Fe$_3$IrO$_{12}$Sr$_4$ in P4/m
functional: r2SCAN+U
V$_{zz}$ at the Ir nucleus: -3.08 ×10²¹ V/m²
η$_Q$(Ir): 0.00

IrNb$_4$Rh$_5$ in P-1
functional: r2SCAN meta-GGA
V$_{zz}$ at the Ir nucleus: -4.57 ×10²¹ V/m²
η$_Q$(Ir): 0.81
Ir NQCC (absolute value): 90.1 MHz
maximum iridium nuclear quadrupole resonance (NQR) frequency: 49.8 MHz

Au$_2$Hf$_2$Mg in P4/mbm
functional: r2SCAN meta-GGA
V$_{zz}$ at the Hf nucleus: 17.6 ×10²¹ V/m²
η$_Q$(Hf): 0.43

AlAuYZn$_2$ in Imm2
functional: r2SCAN meta-GGA
V$_{zz}$ at the Au nucleus: -6.21 ×10²¹ V/m²
η$_Q$(Au): 0.73
Au NQCC (absolute value): 82.1 MHz
maximum gold nuclear quadrupole resonance (NQR) frequency: 44.5 MHz

Y3Pt2Sn3 in P-62m
functional: r2SCAN meta-GGA
V$_{zz}$ at the Pt nucleus: 22.8 ×10²¹ V/m²
η$_Q$(Pt): 0.00

Ag$_4$AuGa$_3$Sr$_2$ in P-4m2
functional: r2SCAN meta-GGA
V$_{zz}$ at the Au nucleus: 6.68 ×10²¹ V/m²
η$_Q$(Au): 0.00

Al$_3$AuGe$_2$Sr$_3$ in P-62m
functional: r2SCAN meta-GGA
V$_{zz}$ at the Au nucleus: -0.70 ×10²¹ V/m²
η$_Q$(Au): 0.00

LiAcPt2Si2 in P-3m1
functional: r2SCAN meta-GGA
V$_{zz}$ at the Pt nucleus: 4.34 ×10²¹ V/m²
η$_Q$(Pt): 0.00